{"compound": "Au2InBi", "space_group": "P4/mmm", "system": "-0.75% uniaxial strain along [100]", "method": "rMGGAC", "remark": "doubtful: the run may have ended in a false, metastable or unconverged electronic or spin state", "density of states N(E) averaged over approximately EF ± 0.2 eV [states/eV per atom]": 0.412, "⟨vF⟩ [10⁵ m/s]": 10.18}
{"compound": "Sc4AsTe2Se", "space_group": "I4/mmm", "method": "r²SCAN", "density of states N(E) averaged over approximately EF ± 0.2 eV [states/eV per atom]": 0.469}
{"compound": "C6H2B2Cl2Se4", "space_group": "P-1", "method": "r²SCAN+D4", "E_f [eV/atom]": -0.1}
{"compound": "BaPbAl4O8", "space_group": "Pm", "method": "LDA", "calculated lowest direct bandgap [eV]": 4.176}